{"formula": "MoBr₄* → MoBr₃* + Br* on Mo(110) precovered with 5.3 Br/nm²", "case": "surface cell area 1.12 nm²", "xc": "RPBE//rev-vdW-DF2", "remark": "it may split as it lands; the barrier may be too high, as the path starts above the reactants' lowest state; no saddle, and the path may rise further", "forward barrier on the proposed reaction coordinate, measured from the adsorbed reactant [eV]": 0.37}
{"formula": "the reaction Ti(N(CH3)2)3(Cp)* → Ti(cyclo[CCHCHCHCH])(N(CH3)2)3* + H* on Si-terminated C54-TiSi2(111)", "xc": "optB88-vdW//rev-vdW-DF2", "remark": "the same calculation in rev-vdW-DF2 missed its lab check; the surface itself rearranges; no saddle, as the path falls straight to the products", "forward barrier on the proposed reaction coordinate, measured from the adsorbed reactant [eV]": 1.14, "highest energy on the proposed pathway, relative to the vapour-phase reactant [eV]": -0.24}
{"formula": "reaction Zn(C2H5)(hfac)* → Zn(hfac)* + C2H5* on Ru(0001)", "case": "hfac: hexafluoroacetylacetonate", "xc": "RPBE//rev-vdW-DF2", "remark": "no saddle, as the path falls straight to the products", "forward barrier on the proposed reaction coordinate, measured from the adsorbed reactant [eV]": 0.54, "highest energy on the proposed pathway, relative to the vapour-phase reactant [eV]": 0.41}
{"formula": "SiHF₂(ads) → SiF₂(ads) + H(ads) on Si-terminated tetragonal MoSi₂(112)", "xc": "optB88-vdW//rev-vdW-DF2", "remark": "the same calculation in rev-vdW-DF2 missed its lab check; no saddle, as the path falls straight to the products", "forward barrier on the proposed reaction coordinate, measured from the adsorbed reactant [eV]": 0.45}
{"formula": "surface step SiH₃OC(CF₃)(CHC(CF₃)(O))* → SiH₂OC(CF₃)(CHC(CF₃)(O))* + H* on the Rh(211) surface", "xc": "rev-vdW-DF2", "remark": "this method missed its lab check; a much lower path may exist; it probably has a faster way to split; no saddle was found on the path; further bonds break past the saddle", "forward barrier on the proposed reaction coordinate, measured from the adsorbed reactant [eV]": 2.03, "highest energy on the proposed pathway, relative to the vapour-phase reactant [eV]": -0.38}
{"formula": "Al(C₂H₅)₂I* → Al(C₂H₅)I* + C₂H₅* on Al-terminated Al₃Ta(110)", "xc": "rev-vdW-DF2", "remark": "this method missed its lab check; no saddle was found on the path; the top lies below the separated reactants or products", "forward barrier on the proposed reaction coordinate, measured from the adsorbed reactant [eV]": 0.03, "highest energy on the proposed pathway, relative to the vapour-phase reactant [eV]": -1.76}
{"formula": "the reaction Al(CH3CH(CH2)CH3)2Br* → Al(CH3CH(CH2)CH3)2* + Br* on Al/Sc-terminated Al3Sc(111)", "xc": "RPBE//rev-vdW-DF2", "remark": "no saddle, as the path falls straight to the products", "forward barrier on the proposed reaction coordinate, measured from the adsorbed reactant [eV]": 0.01, "highest energy on the proposed pathway, relative to the vapour-phase reactant [eV]": -0.29}
{"formula": "surface reaction TaH₂(a) → TaH(a) + H(a) on the N termination of ε-TaN(10-11)", "xc": "RPBE//rev-vdW-DF2", "remark": "no saddle, as the path falls straight to the products", "forward barrier on the proposed reaction coordinate, measured from the adsorbed reactant [eV]": 0.52}
{"formula": "the reaction N2H4* → 2 NH2* on Ir(111) precovered with 13.6 F per nm²", "case": "1.03 nm² cell", "xc": "rev-vdW-DF2", "remark": "this method missed its lab check on clean surfaces' barriers; no saddle, and the path may rise further", "forward barrier on the proposed reaction coordinate, measured from the adsorbed reactant [eV]": 0.84, "ΔE from the separately adsorbed products to the top of the proposed path [eV]": 0.70}
{"formula": "reaction AlCpI2* → AlCpI* + I* on Al/Co-terminated CoAl(110)", "xc": "RPBE//rev-vdW-DF2", "remark": "a bond is so stretched that an adsorbate may be little more than its pieces; close to its periodic image, so may depend on the cell's size; the barrier may be far too high, as the path may not begin at the reactant's lowest pose; no saddle was found on the path", "forward barrier on the proposed reaction coordinate, measured from the adsorbed reactant [eV]": 0.78}
{"formula": "I atom transfer from adsorbed SiHI₂ to the Si-terminated TaSi₂(10-12) surface, leaving SiHI*", "xc": "optB88-vdW//rev-vdW-DF2", "remark": "the same calculation in rev-vdW-DF2 missed its lab check; no saddle, as the path falls straight to the products", "forward barrier on the proposed reaction coordinate, measured from the adsorbed reactant [eV]": 0.15}